Compound & Space group & Case & Method & Cell volume per atom [Å³ per atom] \\
\hline
Sc$_3$PdNi$_2$ & P4/mmm, #123 & - & MACE-MPA-0 (machine-learned potential) & 16.7 \\
ZnN$_6$ & C2, #5 & +1.6% (010) biaxial strain & DFT (r2SCAN) & 14.2 \\
Ge$_3$Si$_4$C$_3$ & R3m, #160 & at p = 1.5 GPa & DFT (PBEsol) & 14.5 \\
TiCl$_2$ & Fmm2, #42 & - & rVV10 & 19.7 \\
ZrPd$_8$ & I4/mmm, #139 & - & SevenNet-l3i5 (machine-learned potential) & 16.1 \\
Mo$_3$Fe$_2$ & P4/mmm, #123 & - & DFT (r2SCAN) & 14.2 \\
Ru2RhAgAl6 & Amm2, #38 & - & DFT (PBEsol) & 14.0 \\
Ti2TaC & P63/mmc & at 20 GPa & DFT (PBEsol) & 12.7 \\